Relaxed structures from a DFT study of COOH adsorbed on Ir(211) precovered with 1.6 hfac per nm²

They can include metastable forms and reference structures, such as a clean host or a free molecule. Learned potentials proposed many of the starting structures, and made any amorphous part.

A slab (C16F18H4Ir120O8), relaxed in rev-vdW-DF2 with the first 60 atoms held:
166
Lattice="13.643 0 0 -2.7286 13.3674 0 0 0 27.5" pbc="T T F"
Ir 6.822 0 6
Ir -0.273 1.337 6
Ir 6.276 2.674 6
Ir -0.819 4.01 6
Ir 5.73 5.347 6
Ir -1.364 6.684 6
Ir 5.184 8.02 6
Ir -1.91 9.357 6
Ir 4.639 10.694 6
Ir -2.456 12.031 6
Ir 2.183 0.446 6.788
Ir 8.732 1.782 6.788
Ir 1.637 3.119 6.788
Ir 8.186 4.456 6.788
Ir 1.091 5.792 6.788
Ir 7.64 7.129 6.788
Ir 0.546 8.466 6.788
Ir 7.094 9.803 6.788
Ir 0 11.139 6.788
Ir 6.549 12.476 6.788
Ir 11.187 0.891 7.575
Ir 4.093 2.228 7.575
Ir 10.642 3.565 7.575
Ir 3.547 4.901 7.575
Ir 10.096 6.238 7.575
Ir 3.002 7.575 7.575
Ir 9.55 8.912 7.575
Ir 2.456 10.248 7.575
Ir 9.004 11.585 7.575
Ir 1.91 12.922 7.575
Ir 0 0 8.363
Ir 6.549 1.337 8.363
Ir -0.546 2.674 8.363
Ir 6.003 4.01 8.363
Ir -1.091 5.347 8.363
Ir 5.457 6.684 8.363
Ir -1.637 8.02 8.363
Ir 4.912 9.357 8.363
Ir -2.183 10.694 8.363
Ir 4.366 12.031 8.363
Ir 9.004 0.446 9.151
Ir 1.91 1.782 9.151
Ir 8.459 3.119 9.151
Ir 1.364 4.456 9.151
Ir 7.913 5.792 9.151
Ir 0.819 7.129 9.151
Ir 7.367 8.466 9.151
Ir 0.273 9.803 9.151
Ir 6.822 11.139 9.151
Ir -0.273 12.476 9.151
Ir 4.366 0.891 9.938
Ir 10.914 2.228 9.938
Ir 3.82 3.565 9.938
Ir 10.369 4.901 9.938
Ir 3.274 6.238 9.938
Ir 9.823 7.575 9.938
Ir 2.729 8.912 9.938
Ir 9.277 10.248 9.938
Ir 2.183 11.585 9.938
Ir 8.732 12.922 9.938
Ir 6.791 0 10.718
Ir 13.344 1.331 10.719
Ir 6.249 2.666 10.717
Ir 12.794 4.003 10.718
Ir 5.693 5.343 10.72
Ir 12.252 6.675 10.719
Ir 5.159 8.011 10.718
Ir 11.709 9.347 10.712
Ir 4.613 10.688 10.711
Ir 11.151 12.025 10.714
Ir 7.076 9.798 11.445
Ir 2.154 0.434 11.465
Ir 8.712 1.785 11.457
Ir 1.608 3.113 11.465
Ir 8.152 4.45 11.459
Ir 1.066 5.788 11.46
Ir 7.616 7.119 11.454
Ir 0.529 8.458 11.452
Ir -0.036 11.13 11.457
Ir 6.517 12.47 11.465
Ir 11.191 0.908 12.289
Ir 4.095 2.238 12.27
Ir 10.639 3.571 12.336
Ir 3.552 4.911 12.341
Ir 10.102 6.235 12.303
Ir 3.012 7.576 12.307
Ir 9.556 8.915 12.265
Ir 2.462 10.252 12.269
Ir 9.018 11.586 12.321
Ir 1.927 12.899 12.297
Ir 6.555 1.336 13.14
Ir -0.543 2.681 13.115
Ir 5.998 4.008 13.122
Ir -1.079 5.342 13.127
Ir 5.475 6.696 13.142
Ir -1.62 8.024 13.121
Ir 4.926 9.372 13.11
Ir -2.179 10.698 13.112
Ir 4.374 12.029 13.107
Ir -2.728 13.363 13.125
Ir 8.961 0.439 13.761
Ir 1.864 1.774 13.784
Ir 8.417 3.12 13.78
Ir 1.353 4.446 13.784
Ir 7.868 5.766 13.767
Ir 0.776 7.111 13.766
Ir 7.322 8.469 13.755
Ir 0.234 9.8 13.76
Ir 6.838 11.134 13.774
Ir -0.277 12.464 13.784
Ir 4.273 0.895 14.543
Ir 10.843 2.218 14.614
Ir 3.747 3.539 14.554
Ir 10.297 4.897 14.552
Ir 3.204 6.236 14.562
Ir 9.75 7.569 14.553
Ir 2.673 8.914 14.567
Ir 9.19 10.21 14.567
Ir 2.089 11.563 14.566
Ir 8.678 12.913 14.555
O 0.098 1.238 16.436
C 4.485 1.67 16.361
C 10.23 8.48 16.402
C 3.169 9.847 16.413
O 9.809 9.766 16.423
O 2.715 11.129 16.439
O 4.222 2.909 16.514
F 5.407 10.676 16.54
O 8.4 13.293 16.488
C 10.691 1.199 16.565
C 11.588 2.338 16.629
O 10.084 5.151 16.602
O 3.021 6.47 16.613
C 9.207 7.407 16.596
C 2.185 8.748 16.619
F -1.186 9.303 16.639
F 8.439 0.426 16.794
C 13.055 2.191 16.754
F -0.227 4.574 16.768
F 12.178 7.137 16.799
F 5.126 8.525 16.849
H 8.244 7.824 16.922
H 1.212 9.133 16.954
C 4.566 9.748 17.034
H 11.177 3.224 17.12
C 11.607 8.336 17.054
H 5.118 0.106 17.22
C 9.497 6.106 17.174
C 2.508 7.447 17.206
C 9.351 1.286 17.311
F 8.813 2.526 17.282
O 4.925 1.042 17.444
C 0.09 3.427 17.43
F 1.42 3.314 17.459
F 7.686 5.287 18.443
F 11.494 8.452 18.4
F 4.483 9.953 18.372
F 9.533 0.948 18.608
C 8.943 5.783 18.574
F -0.362 3.556 18.703
F 0.769 6.814 18.672
C 2.076 7.181 18.663
F 9.699 4.87 19.202
F 2.798 6.205 19.223
F 8.875 6.892 19.337
F 2.195 8.299 19.409

A slab (C16F18H4Ir120O8), relaxed in rev-vdW-DF2 with the first 60 atoms held:
166
Lattice="13.643 0 0 -2.7286 13.3674 0 0 0 27.5" pbc="T T F"
Ir 6.822 0 6
Ir -0.273 1.337 6
Ir 6.276 2.674 6
Ir -0.819 4.01 6
Ir 5.73 5.347 6
Ir -1.364 6.684 6
Ir 5.184 8.02 6
Ir -1.91 9.357 6
Ir 4.639 10.694 6
Ir -2.456 12.031 6
Ir 2.183 0.446 6.788
Ir 8.732 1.782 6.788
Ir 1.637 3.119 6.788
Ir 8.186 4.456 6.788
Ir 1.091 5.792 6.788
Ir 7.64 7.129 6.788
Ir 0.546 8.466 6.788
Ir 7.094 9.803 6.788
Ir 0 11.139 6.788
Ir 6.549 12.476 6.788
Ir 11.187 0.891 7.575
Ir 4.093 2.228 7.575
Ir 10.642 3.565 7.575
Ir 3.547 4.901 7.575
Ir 10.096 6.238 7.575
Ir 3.002 7.575 7.575
Ir 9.55 8.912 7.575
Ir 2.456 10.248 7.575
Ir 9.004 11.585 7.575
Ir 1.91 12.922 7.575
Ir 0 0 8.363
Ir 6.549 1.337 8.363
Ir -0.546 2.674 8.363
Ir 6.003 4.01 8.363
Ir -1.091 5.347 8.363
Ir 5.457 6.684 8.363
Ir -1.637 8.02 8.363
Ir 4.912 9.357 8.363
Ir -2.183 10.694 8.363
Ir 4.366 12.031 8.363
Ir 9.004 0.446 9.151
Ir 1.91 1.782 9.151
Ir 8.459 3.119 9.151
Ir 1.364 4.456 9.151
Ir 7.913 5.792 9.151
Ir 0.819 7.129 9.151
Ir 7.367 8.466 9.151
Ir 0.273 9.803 9.151
Ir 6.822 11.139 9.151
Ir -0.273 12.476 9.151
Ir 4.366 0.891 9.938
Ir 10.914 2.228 9.938
Ir 3.82 3.565 9.938
Ir 10.369 4.901 9.938
Ir 3.274 6.238 9.938
Ir 9.823 7.575 9.938
Ir 2.729 8.912 9.938
Ir 9.277 10.248 9.938
Ir 2.183 11.585 9.938
Ir 8.732 12.922 9.938
Ir 6.791 0.001 10.719
Ir 13.344 1.33 10.719
Ir 6.249 2.667 10.718
Ir 12.795 4.001 10.714
Ir 5.692 5.343 10.719
Ir 12.253 6.678 10.716
Ir 5.158 8.012 10.72
Ir 11.707 9.35 10.714
Ir 4.614 10.688 10.71
Ir 11.152 12.023 10.716
Ir 7.076 9.798 11.449
Ir 2.153 0.433 11.466
Ir 8.715 1.782 11.457
Ir 1.611 3.113 11.465
Ir 8.151 4.449 11.458
Ir 1.06 5.786 11.464
Ir 7.612 7.124 11.455
Ir 0.527 8.458 11.454
Ir -0.03 11.133 11.456
Ir 6.517 12.47 11.466
Ir 11.193 0.9 12.291
Ir 4.098 2.238 12.271
Ir 10.646 3.564 12.325
Ir 3.554 4.913 12.343
Ir 10.097 6.235 12.27
Ir 3.011 7.575 12.305
Ir 9.551 8.912 12.289
Ir 2.464 10.252 12.268
Ir 9.015 11.576 12.326
Ir 1.931 12.9 12.298
Ir 6.563 1.343 13.142
Ir -0.541 2.677 13.112
Ir 6.002 4.007 13.122
Ir 12.55 5.334 13.123
Ir 5.476 6.696 13.145
Ir -1.62 8.024 13.114
Ir 4.925 9.367 13.115
Ir -2.171 10.701 13.117
Ir 4.375 12.03 13.111
Ir -2.728 13.361 13.125
Ir 8.965 0.435 13.762
Ir 1.864 1.773 13.783
Ir 8.436 3.137 13.778
Ir 1.352 4.446 13.783
Ir 7.87 5.775 13.761
Ir 0.776 7.109 13.767
Ir 7.333 8.467 13.767
Ir 0.23 9.8 13.762
Ir 6.82 11.136 13.775
Ir -0.274 12.463 13.784
Ir 4.275 0.896 14.543
Ir 10.847 2.22 14.611
Ir 3.746 3.539 14.555
Ir 10.297 4.9 14.561
Ir 3.202 6.236 14.565
Ir 9.778 7.561 14.562
Ir 2.662 8.915 14.562
Ir 9.22 10.215 14.554
Ir 2.09 11.563 14.565
Ir 8.671 12.909 14.559
O 0.108 1.288 16.437
C 4.469 1.667 16.365
C 10.708 7.836 16.428
C 3.142 9.832 16.416
O 2.716 11.124 16.437
O 4.203 2.906 16.517
O 10.195 5.453 16.5
C 9.723 6.725 16.523
H 11.74 7.468 16.521
O 9.832 10.099 16.529
O 8.427 13.318 16.493
C 10.706 1.224 16.562
C 11.591 2.374 16.624
O 2.934 6.47 16.61
C 2.124 8.761 16.605
F 5.398 10.599 16.58
C 13.059 2.24 16.748
F -0.226 4.628 16.74
F 8.445 0.466 16.782
F 5.046 8.456 16.877
H 1.158 9.178 16.92
F 7.492 6.015 16.958
C 10.52 9.167 17.006
H 11.17 3.262 17.108
C 4.525 9.691 17.059
H 5.088 0.101 17.229
C 2.38 7.442 17.176
C 9.368 1.311 17.309
F 8.845 2.556 17.299
F 1.421 3.371 17.44
C 0.091 3.484 17.412
C 8.47 6.84 17.391
F 7.977 8.102 17.411
O 4.893 1.037 17.453
F -1.019 9.805 17.855
C 11.346 9.525 18.255
F 0.433 7.041 18.441
F 4.422 9.896 18.396
F 9.548 0.949 18.6
C 1.786 7.155 18.569
F -0.359 3.625 18.683
F 8.761 6.497 18.667
F 10.865 10.592 18.892
F 2.258 6.027 19.099
F 11.402 8.485 19.108
F 2.031 8.178 19.414
